Calculated properties

Compound & Case & Theory & Remark & Result \\
\hline
amorphous SiO2 film surface with an areal OH density of 4.1/nm² & tetrakis(dimethylamido)titanium adsorbed on a full inhibitor layer of bis(dimethylamino)dimethylsilane (bound by SiMe2(NMe2)2 + H* → SiC4H12N* + C2H7N; 2.1 per nm²), 1.45 nm² cell & transition-state theory on optB88-vdW//r²SCAN+rVV10 & not checked against measurements; one patch of a glass that a learned potential made; the slab has a lower form; with estimated vibrations & log10 k_des (k_des in s⁻¹) for desorption of the intact molecule at 150 °C 8.6; log10 k_des (k_des in s⁻¹) for desorption of the intact molecule at 250 °C 10.6; log10 k_des (k_des in s⁻¹) for desorption of the intact molecule at 350 °C 11.9 \\
bare Ru(0001) slab & bis(ethylcyclopentadienyl)ruthenium adsorbed on a full inhibitor layer of 1-hexyne (bound by BuCCH → C6H9* + ½ H2; 6.3 per nm²), 1.57 nm² cell & transition-state theory on r²SCAN+rVV10 & not checked against measurements; with estimated vibrations & log10 k_des (k_des in s⁻¹) for desorption of the intact molecule at 150 °C 12.5 \\